compound & space group & system & functional & calculated direct band gap [eV] & experiment \\
\hline
I$_3$InTl$_2$ & Cmmm, No. 65 & pressure: 3 GPa & PW91 & 1.004 & - \\
ordered In$_{0.5}$Al$_{0.5}$As$_{0.5}$Sb$_{0.25}$P$_{0.25}$ & Pm, No. 6 & - & GW (G0W0 from PBEsol) & 0.818 & - \\
AlInN2 & P-4m2 & - & PBE0 & 2.808 & Al0.5In0.5N (alloy, wurtzite, P63mc): optical gap 2.56 eV (film, sputtered on sapphire, degenerate n-type 10^20-10^21 cm-3, Burstein-Moss shifted) \\
Br$_2$H$_2$K$_2$Sr & P4/mmm, No. 123 & - & r²SCAN+D3(BJ) & 3.409 & - \\
InS (indium monosulfide) & - & nanosheet, lattice parameters set to InSe values & r²SCAN & 1.612 & - \\
ordered Al$_{0.25}$Ga$_{0.75}$Te$_{0.375}$Se$_{0.375}$S$_{0.25}$ & Pm, No. 6 & pressure: 6 GPa & HSE06@PBE & 1.167 & - \\
Hf$_2$S$_2$Se$_4$Zr & - & nanosheet, uniaxial ΔL/L$_0$ = +1.5% along the in-plane direction orthogonal to a shortest lattice vector & GGA-PBEsol & 1.264 & - \\
ordered Ta$_{0.5}$Nb$_{0.5}$VO$_5$ & Pm, No. 6 & pressure: 5 GPa & HSE03 & 2.872 & - \\